Computed values

H atom transfer from adsorbed SiHCl to the Si-terminated TaSi2(10-12) surface, leaving SiCl*
functional: harmonic transition-state theory on optB88-vdW//rev-vdW-DF2
remark: the same calculation in rev-vdW-DF2 missed its lab check on barriers
log10 of the forward rate constant in s⁻¹ (200 °C): 13.0
log10 of the forward rate constant in s⁻¹ (300 °C): 13.0
log10 of the forward rate constant in s⁻¹ (400 °C): 13.1
log10 of the backward rate constant in s⁻¹ (300 °C, per site at unit coverages): 10.6

isolated neutral Sc–Y diatomic system, ΔE = E_pair − ΣE_atom, lowest electronic state identified
functional: scalar-relativistic Hartree-Fock
remark: not checked against measurements
interaction energy (2 Å apart): 4.130 eV
interaction energy (2.2 Å apart): 2.388 eV
interaction energy (2.4 Å apart): 1.008 eV

wurtzite-type AlN with scandium substituted on 50% of the cation sites, zero external stress, random alloy modelled by one Al24Sc24N48 SQS, no domain walls
functional: r2SCAN meta-GGA
piezoelectric constant d33: 94.8 pm/V
piezoelectric constant d31: -31.5 pm/V
piezoelectric constant d15: -1.1 pm/V
piezoelectric constant d33,f of a clamped film (along c): 27.71 pm/V

a-InGaZnO (In:Ga:Zn = 1:3:2), Ga atom (bonded to 4 O; 3.59 Å from the defect) at interstitial H (charge +1; as a hydroxyl; nearest metals Ga at 2.3 Å, Zn at 2.4 Å, Ga at 3.3 Å, Zn at 3.3 Å and Zn at 3.4 Å)
functional: r2SCAN meta-GGA
remark: such values missed their lab check; a learned potential made the glass
quadrupole coupling C_Q of ⁷¹Ga: -12.8 MHz
field-gradient asymmetry η: 0.74

a free-standing (101) film of 5 cation layers cut from tetragonal (P42/nmc) HfO2, indexed on a 3.6 × 3.6 × 5.2 Å cell, with 2 × (O replaced by 2 F) on each face per 45 Å² cell
functional: r2SCAN+rVV10
remark: the same calculation in HSE06 missed its lab check; it may have no barrier to the lower form; only metastable; the k-mesh can miss a band edge
ionisation energy (from the bulk band edge, mean of both faces): 9.21 eV

amorphous InGaZnO4 (a-InGaZnO4), Zn atom (bonded to 5 O at 1.92 to 2.34 Å), undefected host, quenched structure no. 1
functional: r2SCAN meta-GGA
remark: such values missed their lab check; a learned potential made the glass
quadrupole coupling C_Q of ⁶⁷Zn: 18.3 MHz
field-gradient asymmetry η: 0.49

WSSe/MoSe2 heterobilayer with AbA CaC stacking (WSSe on top, Se-W-S from bottom to top), stacking notation starts at the bottom, capitals mark anions, common in-plane lattice imposed on the layers
functional: HSE06-D3(BJ) on r2SCAN+rVV10 geometries
remark: not checked against measurements; sensitive to the layer spacing, which this method didn't relax
energy relative to AbA BcB stacking: -1.82 meV per unit cell

transition state of the gas-phase ligand exchange Ta((CH3)3CN)(N(CH3)2)3 + Si2H6 → TaH((CH3)3CN)(N(CH3)2)2 + CH3N(CH3)SiH2SiH3, on the singlet surface
functional: ωB97X-D3(BJ)
magnitude of the imaginary frequency: 96 cm-1
Ta-Si distance (additional bond between the two reactants): 2.95 Å
Ta-Si Mayer bond order (additional bond between the two reactants): 0.18
total Hirshfeld charge on the first reactant's atoms: 0.19 e

P42/nmc-phase HfO2 with 6.25% Al and 3.12% Si cation substitution, compensated by vacancies on 1.56% of the O sites, σ = 0, single SQS configuration, Hf29Al2SiO63
functional: r2SCAN+rVV10
remark: not checked against measurements; the tetragonal cell is distorted, and is tetragonal only on average
Hill bulk modulus: 206 GPa
Hill shear modulus: 68 GPa

SrZn11 [I41/amd], r2SCAN-optimized geometry
functional: r2SCAN + Boltzmann transport with a constant mean free path
remark: this method missed its lab check; the mean Hall coefficient's sign depends on the scattering that is assumed; the bands' parts of the mean Hall coefficient nearly cancel, so unequal scattering could change even its sign
ordinary weak-field Hall coefficient at 295 K (negative if electron-like) (field along a): 3.56 ×10⁻¹⁰ m³/C
ordinary weak-field Hall coefficient at 295 K (negative if electron-like) (field along c): -0.080 ×10⁻¹⁰ m³/C
ordinary weak-field Hall coefficient at 295 K (negative if electron-like) (averaged over directions): 2.35 ×10⁻¹⁰ m³/C

the aqueous equilibrium [Cd(OH)2(H2O)3] ⇌ [Cd(OH)3(H2O)]⁻ + H2O + H⁺
functional: r2SCAN-D4/SMD//B3LYP-D4 with no outer waters and a literature proton hydration energy
remark: the same calculation in ωB97M-V/SMD missed its lab check; the method's mean absolute error on like measurements is 4.0 log units
pKa at 25 °C: 14.8

bare TiN(100) slab, reaction Ru(dmbd)(CO)3 → Ru(CO)3* + dmbd* (Ru(dmbd)(CO)3 = tricarbonyl(2,3-dimethylbutadiene)ruthenium) at a full inhibitor layer of ethanol (bound by EtOH → C2H5O* + ½ H2; 6.7 per nm²), less one molecule per cell,, 1.78 nm² surface unit cell
functional: r2SCAN+rVV10
remark: not checked against measurements
reaction energy (from the separated reactants to the adsorbed products): 1.60 eV

formation of cyclo[C(CH2CH3)(O)CCCCH]* and H* from cyclo[C(CH2CH3)(O)CCCHCH]* on the Ru(10-15) facet
functional: optB88-vdW//rev-vdW-DF2
remark: the same calculation in rev-vdW-DF2 missed its lab check
activation barrier from the adsorbed reactant: 0.85 eV

sapphire (aluminum(III) oxide), fluorine substitutional on oxygen, q = +1
functional: r2SCAN meta-GGA
on-site force constant of F (softest direction): 6.8 eV/Å²
on-site force constant of F (intermediate direction): 9.3 eV/Å²
on-site force constant of F (stiffest direction): 12.3 eV/Å²

densified amorphous SiO2 network, one triplet O2 molecule, static geometry at the minimum-energy site of one simulation cell, centre 2.57 Å from the closest atom of the guest-free glass, closest contact O···O = 2.79 Å
functional: r2SCAN+rVV10
remark: the glass is a bond-switching model; the search can miss sites where the gas takes an electron or reacts
Bader charge of the molecule: -0.02 e
share of the free molecule's spin that stays on it: 0.99
bond length in the molecule: 1.223 Å
largest displacement of an atom of the glass: 0.18 Å
strain energy of the glass: 0.05 eV

aqueous cleavage of the Si-N bond of Si(OH)2-NH in the ring Si(OH)2NH(SiH2NH)3 (a cluster model of silicon nitride) by HF with H3O⁺, with 3 extra water molecules treated explicitly, 1 mol L⁻¹ preassembled etchant, via an associative pathway
functional: ωB97M-V/C-PCM//B3LYP-D4
remark: this method missed its lab check; ωB97M-V's Si-N barriers are far below those from measured etch rates
Gibbs energy barrier at 25 °C (largest rise from the reactants or any minimum reached first): 24.8 kJ/mol
log10 of the Eyring rate per bond in s⁻¹ (25 °C, 1 mol/L of preassociated etchant): 8.4